ZrTiCSe (P-6m2) by r²SCAN => imaginary part of the interband dielectric function at 3 eV 8.5, imaginary part of the interband dielectric function at 5 eV 12